| crystal | system | functional | remark | initial-state chemical shift of the Ga 1s binding energy from its mean in the defect-free film [eV] | initial-state Ga 1s core-level binding energy shift relative to the same atom in the defect-free structure [eV] |
|---|---|---|---|---|---|
| amorphous InGaZnO4 (cooled at 3 K/ps) | Ga atom (bonded to 4 O; 3.70 Å from the defect) at an O vacancy (charge +2; the missing O was bonded to 1 In, 1 Ga and 1 Zn; nearest metals In at 2.1 Å, Ga at 2.4 Å, Zn at 2.7 Å, Ga at 3.6 Å and Ga at 3.7 Å) | DFT-r2SCAN | not checked against measurements; a learned potential made the glass; includes a lasting rearrangement of the glass; without the cell's charged background, about 0.2 eV higher per unit of positive charge; with the core hole its sign may differ | 0.08 | 0.18 |